First-principles data

crystal & space group & system & theory & result \\
\hline
LaTiAsO6 & P312 & on the lattice of LaTiSbO6 & DFT-PBE & average nearest-neighbor distance ⟨d$_{NN}$⟩ 1.984 Å; average of the 6 shortest interatomic distances from the As site 1.901 Å \\
Al$_2$Cu$_4$AgNi & R3m & +1.6% uniaxial deformation along [11$\bar{2}$0], cell otherwise fixed & DFT-PBEsol & average nearest-neighbor distance ⟨d$_{NN}$⟩ 2.482 Å; shortest Ni–neighbor distance in the first coordination shell 2.462 Å; largest Ni–ligand distance in the first coordination shell 2.953 Å \\
ordered AlP$_{0.75}$Sb$_{0.25}$ & R3m & +2% uniaxial deformation along [0001], cell otherwise fixed & DFT-PBE & average nearest-neighbor distance ⟨d$_{NN}$⟩ 2.440 Å; shortest Al–neighbor distance in the first coordination shell 2.409 Å; largest Al–ligand distance in the first coordination shell 2.712 Å \\
ordered MgSe$_{0.25}$Te$_{0.75}$ & P$\bar{4}$m2 & +1.5% equibiaxial strain in (100), other strain components zero & DFT-PBEsol & average nearest-neighbor distance ⟨d$_{NN}$⟩ 2.740 Å; shortest Se–neighbor distance in the first coordination shell 2.636 Å; largest Se–ligand distance in the first coordination shell 2.646 Å \\
SnGeSeTe & P4mm & +3% uniaxial strain along [100], other dimensions held & DFT-PBEsol & average nearest-neighbor distance ⟨d$_{NN}$⟩ 2.755 Å; shortest Te–neighbor distance in the first coordination shell 2.936 Å; largest Te–ligand distance in the first coordination shell 3.117 Å \\
Al$_8$NiLa$_2$ & P4/mmm & sheared by +1.12% between the [001] and [110] axes & DFT-PBE & average nearest-neighbor distance ⟨d$_{NN}$⟩ 2.825 Å; shortest Al–neighbor distance in the first coordination shell 2.538 Å; largest Al–ligand distance in the first coordination shell 3.227 Å \\
rock-salt PbSe & Fm$\bar{3}$m & +2% equibiaxial strain in (111), other strain components zero & DFT-PBE & average nearest-neighbor distance ⟨d$_{NN}$⟩ 3.151 Å; shortest Se–neighbor distance in the first coordination shell 3.151 Å; largest Se–ligand distance in the first coordination shell 3.151 Å \\
TaMoS$_3$Se & P$\bar{6}$m2 & fixed MoReS$_3$Se cell & PBE+D3(BJ) & average nearest-neighbor distance ⟨d$_{NN}$⟩ 2.432 Å; average of the 6 shortest interatomic distances from the Ta site 2.492 Å \\
ordered LaTa$_{0.5}$Nb$_{0.5}$O$_4$ & P2 & fixed Lu$_2$TaNbO$_8$ cell & DFT-r2SCAN & average nearest-neighbor distance ⟨d$_{NN}$⟩ 1.949 Å; average of the 8 shortest interatomic distances from the La site 2.365 Å \\
MoSe2 & - & sheet, -1% biaxial strain in its plane & DFT-PBE & average nearest-neighbor distance ⟨d$_{NN}$⟩ 2.534 Å; z$_{max}$ − z$_{min}$ of the atomic positions 3.362 Å; shortest Se–neighbor distance in the first coordination shell 2.534 Å; largest Se–ligand distance in the first coordination shell 2.534 Å \\
ReMo$_2$S$_5$Se & - & freestanding sheet, uniaxial strain of +2% parallel to the shortest primitive vector, no Poisson relaxation & DFT-PBEsol & average nearest-neighbor distance ⟨d$_{NN}$⟩ 2.387 Å; z$_{max}$ − z$_{min}$ of the atomic positions 3.206 Å; shortest Re–neighbor distance in the first coordination shell 2.345 Å; largest Re–ligand distance in the first coordination shell 2.525 Å \\
VTaAs2Br2 & - & sheet, -1% biaxial strain in its plane & DFT-PBEsol & average nearest-neighbor distance ⟨d$_{NN}$⟩ 2.517 Å; z$_{max}$ − z$_{min}$ of the atomic positions 3.409 Å; shortest V–neighbor distance in the first coordination shell 2.482 Å; largest V–ligand distance in the first coordination shell 2.567 Å \\